Calculated properties

compound, space group, functional, result
GaAl3N4, No. 31, DFT (r2SCAN), root-mean-square displacement of nitrogen atoms along a at 298 K 0.058 Å; rms displacement of N along the b axis at 298 K 0.059 Å; rms displacement of N along c at 298 K 0.060 Å
Mg3CdO4, No. 47, DFT (r2SCAN), root-mean-square displacement of magnesium atoms along a at 298 K 0.070 Å; rms displacement of Mg along the b axis at 298 K 0.075 Å; rms displacement of Mg along c at 298 K 0.071 Å; root-mean-square displacement of cadmium atoms along a at 298 K 0.068 Å; rms displacement of Cd along the b axis at 298 K 0.058 Å; rms displacement of Cd along c at 298 K 0.064 Å
Rb2S3, No. 36, r2SCAN+rVV10, root-mean-square displacement of rubidium atoms along a at 298 K 0.164 Å; rms displacement of Rb along the b axis at 298 K 0.147 Å; rms displacement of Rb along c at 298 K 0.162 Å; root-mean-square displacement of sulfur atoms along a at 298 K 0.140 Å; rms displacement of S along the b axis at 298 K 0.155 Å; rms displacement of S along c at 298 K 0.156 Å
Tl2BeF4, No. 62, DFT (r2SCAN), root-mean-square displacement of thallium atoms along a at 298 K 0.175 Å; rms displacement of Tl along the b axis at 298 K 0.178 Å; rms displacement of Tl along c at 298 K 0.185 Å; root-mean-square displacement of beryllium atoms along a at 298 K 0.145 Å; rms displacement of Be along the b axis at 298 K 0.140 Å; rms displacement of Be along c at 298 K 0.150 Å
Zr3AlC, No. 63, DFT (r2SCAN), root-mean-square displacement of zirconium atoms along a at 298 K 0.063 Å; rms displacement of Zr along the b axis at 298 K 0.065 Å; rms displacement of Zr along c at 298 K 0.064 Å; root-mean-square displacement of aluminum atoms along a at 298 K 0.093 Å; rms displacement of Al along the b axis at 298 K 0.078 Å; rms displacement of Al along c at 298 K 0.072 Å
Na3LiPb2O6, C2/m, DFT (r2SCAN), root-mean-square displacement of lead atoms along a at 298 K 0.065 Å; rms displacement of Pb along the b axis at 298 K 0.064 Å; rms displacement of Pb along c at 298 K 0.075 Å; root-mean-square displacement of oxygen atoms along a at 298 K 0.089 Å; rms displacement of O along the b axis at 298 K 0.090 Å; rms displacement of O along c at 298 K 0.089 Å
Y4Ti3GeO14, R-3m, DFT (r2SCAN), rms displacement of O along c at 298 K 0.072 Å; rms thermal displacement of O atoms normal to the c axis at 298 K 0.074 Å
Cr2GaC, No. 194, DFT (r2SCAN), rms displacement of Cr along c at 298 K 0.061 Å; rms thermal displacement of Cr atoms normal to the c axis at 298 K 0.060 Å; rms displacement of Ga along c at 298 K 0.063 Å; rms thermal displacement of Ga atoms normal to the c axis at 298 K 0.093 Å; rms displacement of C along c at 298 K 0.072 Å; rms thermal displacement of C atoms normal to the c axis at 298 K 0.062 Å
CoPt2O6, P-31m, r2SCAN+U, rms displacement of Co along c at 298 K 0.074 Å; rms thermal displacement of Co atoms normal to the c axis at 298 K 0.065 Å; rms displacement of Pt along c at 298 K 0.057 Å; rms thermal displacement of Pt atoms normal to the c axis at 298 K 0.051 Å; rms displacement of O along c at 298 K 0.077 Å; rms thermal displacement of O atoms normal to the c axis at 298 K 0.072 Å
Zn2SnO4, No. 65, DFT (r2SCAN), root-mean-square displacement of oxygen atoms along a at 298 K 0.101 Å; rms displacement of O along the b axis at 298 K 0.073 Å; rms displacement of O along c at 298 K 0.075 Å
CsFeI3, No. 15, r2SCAN+U+rVV10, root-mean-square displacement of cesium atoms along a at 298 K 0.187 Å; rms displacement of Cs along the b axis at 298 K 0.190 Å; rms displacement of Cs along c at 298 K 0.222 Å; root-mean-square displacement of iron atoms along a at 298 K 0.147 Å; rms displacement of Fe along the b axis at 298 K 0.151 Å; rms displacement of Fe along c at 298 K 0.161 Å
NaLa2RuO6, No. 14, DFT (r2SCAN), root-mean-square displacement of ruthenium atoms along a at 298 K 0.062 Å; rms displacement of Ru along the b axis at 298 K 0.062 Å; rms displacement of Ru along c at 298 K 0.061 Å; root-mean-square displacement of oxygen atoms along a at 298 K 0.090 Å; rms displacement of O along the b axis at 298 K 0.089 Å; rms displacement of O along c at 298 K 0.091 Å
Sr2LaPtO6, No. 14, DFT (r2SCAN), root-mean-square displacement of strontium atoms along a at 298 K 0.098 Å; rms displacement of Sr along the b axis at 298 K 0.094 Å; rms displacement of Sr along c at 298 K 0.099 Å; root-mean-square displacement of lanthanum atoms along a at 298 K 0.077 Å; rms displacement of La along the b axis at 298 K 0.074 Å; rms displacement of La along c at 298 K 0.080 Å
BiInO3, Pna21, DFT (r2SCAN), root-mean-square displacement of bismuth atoms along a at 298 K 0.079 Å; rms displacement of Bi along the b axis at 298 K 0.081 Å; rms displacement of Bi along c at 298 K 0.085 Å; root-mean-square displacement of indium atoms along a at 298 K 0.070 Å; rms displacement of In along the b axis at 298 K 0.070 Å; rms displacement of In along c at 298 K 0.075 Å
CaV2O4, No. 14, r2SCAN+U, root-mean-square displacement of oxygen atoms along a at 298 K 0.066 Å; rms displacement of O along the b axis at 298 K 0.068 Å; rms displacement of O along c at 298 K 0.069 Å
Cd4OS3, No. 31, DFT (r2SCAN), root-mean-square displacement of cadmium atoms along a at 298 K 0.128 Å; rms displacement of Cd along the b axis at 298 K 0.129 Å; rms displacement of Cd along c at 298 K 0.136 Å; root-mean-square displacement of oxygen atoms along a at 298 K 0.109 Å; rms displacement of O along the b axis at 298 K 0.111 Å; rms displacement of O along c at 298 K 0.116 Å
Li4BiRhO6, No. 5, DFT (r2SCAN), root-mean-square displacement of lithium atoms along a at 298 K 0.136 Å; rms displacement of Li along the b axis at 298 K 0.151 Å; rms displacement of Li along c at 298 K 0.124 Å; root-mean-square displacement of bismuth atoms along a at 298 K 0.062 Å; rms displacement of Bi along the b axis at 298 K 0.063 Å; rms displacement of Bi along c at 298 K 0.073 Å
LiSbF6, No. 148, DFT (r2SCAN), rms displacement of Li along c at 298 K 0.134 Å; rms thermal displacement of Li atoms normal to the c axis at 298 K 0.139 Å; rms displacement of Sb along c at 298 K 0.094 Å; rms thermal displacement of Sb atoms normal to the c axis at 298 K 0.100 Å; rms displacement of F along c at 298 K 0.133 Å; rms thermal displacement of F atoms normal to the c axis at 298 K 0.134 Å
LiAg3Ir2O6, No. 12, DFT (r2SCAN), root-mean-square displacement of iridium atoms along a at 298 K 0.081 Å; rms displacement of Ir along the b axis at 298 K 0.084 Å; rms displacement of Ir along c at 298 K 0.075 Å; root-mean-square displacement of oxygen atoms along a at 298 K 0.105 Å; rms displacement of O along the b axis at 298 K 0.105 Å; rms displacement of O along c at 298 K 0.091 Å
spodumene (LiAlSi2O6), -, DFT (r2SCAN), root-mean-square displacement of lithium atoms along a at 298 K 0.128 Å; rms displacement of Li along the b axis at 298 K 0.122 Å; rms displacement of Li along c at 298 K 0.141 Å; root-mean-square displacement of aluminum atoms along a at 298 K 0.062 Å; rms displacement of Al along the b axis at 298 K 0.062 Å; rms displacement of Al along c at 298 K 0.062 Å
4H-BaSrMn2O6, -, r2SCAN+U, rms displacement of Ba along c at 298 K 0.098 Å; rms thermal displacement of Ba atoms normal to the c axis at 298 K 0.067 Å; rms displacement of Sr along c at 298 K 0.080 Å; rms thermal displacement of Sr atoms normal to the c axis at 298 K 0.088 Å; rms displacement of Mn along c at 298 K 0.052 Å; rms thermal displacement of Mn atoms normal to the c axis at 298 K 0.057 Å
Mn7F16, No. 148, r2SCAN+U, rms displacement of Mn along c at 298 K 0.090 Å; rms thermal displacement of Mn atoms normal to the c axis at 298 K 0.101 Å; rms displacement of F along c at 298 K 0.126 Å; rms thermal displacement of F atoms normal to the c axis at 298 K 0.131 Å
SrCaTi2O6, No. 26, DFT (r2SCAN), root-mean-square displacement of strontium atoms along a at 298 K 0.079 Å; rms displacement of Sr along the b axis at 298 K 0.078 Å; rms displacement of Sr along c at 298 K 0.082 Å; root-mean-square displacement of calcium atoms along a at 298 K 0.092 Å; rms displacement of Ca along the b axis at 298 K 0.092 Å; rms displacement of Ca along c at 298 K 0.091 Å
Ca2Pd2Al, No. 15, DFT (r2SCAN), root-mean-square displacement of calcium atoms along a at 298 K 0.103 Å; rms displacement of Ca along the b axis at 298 K 0.101 Å; rms displacement of Ca along c at 298 K 0.108 Å; root-mean-square displacement of palladium atoms along a at 298 K 0.093 Å; rms displacement of Pd along the b axis at 298 K 0.100 Å; rms displacement of Pd along c at 298 K 0.094 Å